HISS predicts that the (111) surface of L12 YbIn3 (slab thickness = 13.2 Å) (remark: doubtful: it includes the strain energy of another functional's geometry) has a surface energy γ of 0.68 J m-2.